First-principles data

## Sn3Pb3S3Te2Se in No. 8, neutral sulfur antisite on the lead site (SPb) (site 2 of 2), simulation box of 36 atoms
DFT (PBEsol) results
average outward displacement of the defect's nearest neighbors: 0.087 Å
largest host-atom relaxation distance: 0.422 Å

## W4TaY in No. 216, neutral vacancy on the yttrium sublattice (VY), simulation box of 24 atoms
DFT (PBEsol) results
average outward displacement of the defect's nearest neighbors: -0.036 Å
largest host-atom relaxation distance: 0.040 Å

## MoW2NbSe8 in No. 25, neutral selenium antisite on the tungsten site (SeW) (site 1 of 2), simulation box of 24 atoms
PBE+D3(BJ) results
average outward displacement of the defect's nearest neighbors: 0.121 Å
largest host-atom relaxation distance: 0.188 Å

## GaIn2AsSb2 in No. 6, neutral indium antisite on the arsenic site (InAs) (next to 2 Ga and 2 In), simulation box of 24 atoms
DFT (PBE) results
average outward displacement of the defect's nearest neighbors: 0.101 Å
largest host-atom relaxation distance: 0.141 Å

## Ta2TiGe2Si4 in No. 5, neutral vacancy on the silicon sublattice (VSi) (next to 2 Ge, 7 Si, 2 Ta and 3 Ti), simulation box of 27 atoms
DFT (PBE) results
average outward displacement of the defect's nearest neighbors: -0.026 Å
largest host-atom relaxation distance: 0.129 Å

## AlAg3 in Pm-3m, neutral Al vacancy, 32-atom cell
DFT (PBE) results
average outward displacement of the defect's nearest neighbors: -0.009 Å
largest host-atom relaxation distance: 0.009 Å

## VTiHfN3 in No. 156, neutral vacancy on the hafnium sublattice (v_{Hf}), simulation box of 24 atoms
DFT (PBEsol) results
average outward displacement of the defect's nearest neighbors: 0.032 Å
largest host-atom relaxation distance: 0.194 Å

## KRbSn2O3 in R-3m, neutral K vacancy, 28-atom cell
DFT (PBEsol) results
average outward displacement of the defect's nearest neighbors: 0.174 Å
largest host-atom relaxation distance: 0.174 Å

## CuSnO2 in No. 6, neutral vacancy on the copper sublattice (VCu) (site 1 of 3), simulation box of 24 atoms
DFT (PBE) results
average outward displacement of the defect's nearest neighbors: 0.124 Å
largest host-atom relaxation distance: 0.227 Å

## AlGaIn2O6 in No. 187, neutral vacancy on the indium sublattice (VIn), simulation box of 30 atoms
DFT (PBEsol) results
average outward displacement of the defect's nearest neighbors: 0.257 Å
largest host-atom relaxation distance: 0.274 Å

## ReMo2WSe8 in No. 25, neutral vacancy on the selenium sublattice (VSe) (next to 1 Mo and 2 W), simulation box of 24 atoms
PBE+D3(BJ) results
average outward displacement of the defect's nearest neighbors: -0.064 Å
largest host-atom relaxation distance: 0.092 Å

## NbTa2N3 in No. 174, neutral niobium antisite on the tantalum site (NbTa) (6-fold site), simulation box of 36 atoms
DFT (PBE) results
average outward displacement of the defect's nearest neighbors: 0.010 Å
largest host-atom relaxation distance: 0.010 Å

## Cu2O (cuprous oxide) in No. 67, neutral vacancy on the copper sublattice (VCu) (site 1 of 2), +2.4% biaxial strain in the (110) plane, 24-atom supercell
DFT (PBE) results
average outward displacement of the defect's nearest neighbors: -0.060 Å
largest host-atom relaxation distance: 0.071 Å

## SnSiO4 in I41/amd, neutral Sn vacancy, 36-atom cell
DFT (PBE) results
average outward displacement of the defect's nearest neighbors: 0.116 Å
largest host-atom relaxation distance: 0.152 Å

## BiBa2SbO4Cl2 in No. 38, neutral vacancy on the barium sublattice (VBa) (site 1 of 2), simulation box of 30 atoms
r2SCAN meta-GGA results
average outward displacement of the defect's nearest neighbors: 0.165 Å
largest host-atom relaxation distance: 0.858 Å

## ordered Ge0.25Si0.75O2 in No. 10, neutral vacancy on the germanium sublattice (VGe), simulation box of 48 atoms
DFT (PBEsol) results
average outward displacement of the defect's nearest neighbors: 0.045 Å
largest host-atom relaxation distance: 0.155 Å

## Sn2MgO4 in No. 74, neutral tin antisite on the magnesium site (SnMg), simulation box of 28 atoms
DFT-LDA results
average outward displacement of the defect's nearest neighbors: 0.291 Å
largest host-atom relaxation distance: 0.392 Å

## WSSe in No. 8, neutral vacancy on the tungsten sublattice (VW) (next to 1 S and 5 Se), simulation box of 24 atoms
PBE+D3(BJ) results
average outward displacement of the defect's nearest neighbors: -0.026 Å
largest host-atom relaxation distance: 0.496 Å

## Al5GaN6 in P31m, neutral Ga-on-Al antisite (site 1 of 2), 36-atom cell
DFT (PBEsol) results
average outward displacement of the defect's nearest neighbors: 0.045 Å
largest host-atom relaxation distance: 0.054 Å

## Zn5S3SeTe in Imm2, neutral Zn vacancy (site 2 of 5), 30-atom cell
r2SCAN meta-GGA results
average outward displacement of the defect's nearest neighbors: -0.295 Å
largest host-atom relaxation distance: 0.568 Å

## c-boron arsenide, neutral vacancy on the arsenic sublattice (VAs), simulation box of 32 atoms
r2SCAN meta-GGA results
average outward displacement of the defect's nearest neighbors: 0.129 Å
largest host-atom relaxation distance: 0.129 Å

## Mg (magnesium) in No. 166, neutral magnesium vacancy (VMg) (site 2 of 2), simulation box of 27 atoms
DFT (PBE) results
average outward displacement of the defect's nearest neighbors: -0.026 Å
largest host-atom relaxation distance: 0.040 Å

## Pd2Si (palladium silicide) in No. 62, neutral palladium antisite on the silicon site (PdSi), simulation box of 24 atoms
r2SCAN meta-GGA results
average outward displacement of the defect's nearest neighbors: 0.166 Å
largest host-atom relaxation distance: 0.644 Å

## HgCd2S2Se in No. 156, neutral mercury antisite on the cadmium site (HgCd) (next to 3 S and 1 Se), simulation box of 24 atoms
DFT (PBE) results
average outward displacement of the defect's nearest neighbors: 0.030 Å
largest host-atom relaxation distance: 0.046 Å